First-principles data

a mean-field microkinetic model on optB88-vdW//rev-vdW-DF2 (worse than guessing on published processes) gives thermal ALD of Ru on Ru(0001) from Ru(EtCp)(dmpd), then O2, then H2 (doses: 10 Pa for 2 s then 100 Pa for 10 s then 100 Pa for 10 s, with 5 s purges, dmpd: 2,4-dimethylpentadienyl) (remark: this model missed its lab check; the model has no sink for the precursor's carbon, so any that stays limits growth; self-limited growth) a net areal density of Ru atoms added per cycle at 300 °C of 1.3 atoms/nm² and a net areal density of Ru atoms added per cycle at 400 °C of 1.3 atoms/nm².